At the r2SCAN meta-GGA level, a Vac_P⁰ center (next to 1 Al and 3 Ga) in trigonal AlGa₅N₄P₂ (space group P3) (36-atom cell, from the pure elements) shows a defect formation energy of 2.83 eV.
At the DFT (PBEsol) level, a La_Ga⁰ center (site 3 of 3) in tetragonal Ga₄ZnAu₃La₂ (space group P-4m2) (30-atom cell, from the pure elements) shows a defect formation energy of 1.78 eV.
According to PET-OMAD-S (machine-learned potential), a Sn_Ga⁰ center (4-fold site) in tetragonal SnGa₃Rh₄Sr₂ (space group P-4m2) (30-atom cell, from the pure elements) has a defect formation energy of 0.01 eV.
At the r2SCAN meta-GGA level, a Vac_P⁰ center (site 4 of 7) in rhombohedral Al₆BP₇ (space group R3m) (56-atom cell, from the pure elements) (remark: doubtful) shows a defect formation energy of 4.41 eV.
At the HSE06 hybrid DFT level, a neutral Mg-on-Ag antisite in Ca3Mg2Ag (space group P4/mmm) (24-atom cell, from the pure elements) (remark: doubtful: it includes the strain energy of another functional's geometry) shows a defect formation energy of 0.55 eV.
At the HSE06 hybrid DFT level, an Y_In⁰ center in tetragonal Sn₂InY₂ (space group P4/mbm) (30-atom cell, from the pure elements) (remark: doubtful: it includes the strain energy of another functional's geometry) shows a defect formation energy of -1.24 eV.
According to HSE06 hybrid DFT, a Vac_C⁰ center in cubic In₂Ni₆C (space group Fm-3m) (36-atom cell, from the pure elements) (remark: doubtful: it includes the strain energy of another functional's geometry) has a defect formation energy of 0.59 eV.
At the HSE06+D3(BJ) level, a Vac_Ta⁰ center in trigonal Sn₂TaS₂Se₄ (space group P3m1) (36-atom cell, from the pure elements) (remark: doubtful: it includes the strain energy of another functional's geometry) shows a defect formation energy of 3.18 eV.
At the rVV10 level, a Bᵢ⁰ center in monoclinic Cr₂NbSe₆ (space group C2/m) (27-atom cell, from the pure elements) shows a defect formation energy of 1.37 eV.
At the MACE-MPA-0 (machine-learned potential) level, a Hᵢ⁰ center in monoclinic Ge₇S₃Se₄ (space group Cm) (42-atom cell, from the pure elements) shows a defect formation energy of 0.67 eV.
According to MACE-MPA-0 (machine-learned potential), a neutral O interstitial in BaRu2BP (space group I4mm) (25-atom cell, from the pure elements) has a defect formation energy of -3.74 eV.
According to optB88-vdW, a Vac_N⁰ center (next to 3 Hf and 3 Zr) in trigonal TiZr₂HfN₄ (space group P3m1) (32-atom cell, from the pure elements) (remark: doubtful: it includes the strain energy of another functional's geometry) has a defect formation energy of 4.02 eV.
At the DFT (PBEsol) level, a neutral In vacancy (9-fold site) in Ni3AuIn2 (space group P-6m2) (36-atom cell, from the pure elements) shows a defect formation energy of 3.05 eV.
According to HSE06 hybrid DFT, a Vac_Pb⁰ center in hexagonal Pb₃La₅S (space group P6₃/mcm) (36-atom cell, from the pure elements) (remark: doubtful: it includes the strain energy of another functional's geometry) has a defect formation energy of 3.30 eV.
According to r2SCAN meta-GGA, a Vac_Fr⁰ center in cubic GaRbFr₂F₆ (space group Fm-3m) (30-atom cell, from the pure elements) has a defect formation energy of 7.10 eV.
According to MACE-MPA-0 (machine-learned potential), a Vac_Sr⁰ center in orthorhombic MgCaSrPAs (space group Cmc2₁) (60-atom cell, from the pure elements) has a defect formation energy of 3.28 eV.
At the SG4 level, a Cu_Al⁰ center (site 3 of 4) in tetragonal Al₇Cu (space group P4/mmm) (32-atom cell, Al-rich) (remark: doubtful: it includes the strain energy of another functional's geometry) shows a defect formation energy of 0.23 eV.
According to N12, a neutral O interstitial in La4RhPd (space group P4/mcc) (24-atom cell, from the pure elements) (remark: doubtful: it includes the strain energy of another functional's geometry) has a defect formation energy of -4.81 eV.
At the MS0 level, a Vac_C⁰ center (next to 1 Hf, 3 Nb and 2 W) in triclinic WNb₄HfC₄ (space group P-1) (30-atom cell, from the pure elements) (remark: doubtful: it includes the strain energy of another functional's geometry) shows a defect formation energy of 0.82 eV.
According to r2SCAN meta-GGA, a neutral Zn vacancy in MgCdZnO3 (space group P-4m2) (48-atom cell, from the pure elements) has a defect formation energy of 6.19 eV.
At the HSE06 hybrid DFT level, a Vac_Hf⁰ center (13-fold site) in tetragonal Hf₅Se₄ (space group I4/m) (27-atom cell, Hf-rich) (remark: doubtful: it includes the strain energy of another functional's geometry) shows a defect formation energy of 1.37 eV.
At the DFT (PBEsol) level, a Vac_Zn⁰ center in rhombohedral ZnCuPt₂ (space group R-3m) (36-atom cell, from the pure elements) (remark: doubtful: it relaxed to a cell whose proportions differ from the given one's by over 8%) shows a defect formation energy of 1.06 eV.
According to DFT (PBEsol), a Vac_Sr⁰ center in orthorhombic SrLi₂AsH (space group Cmcm) (40-atom cell, from the pure elements) has a defect formation energy of 3.51 eV.
At the MACE-MPA-0 (machine-learned potential) level, a Vac_Pb⁰ center (next to 6 Se) in triclinic Pb₅MgS₂Se₄ (space group P-1) (36-atom cell, from the pure elements) shows a defect formation energy of 1.25 eV.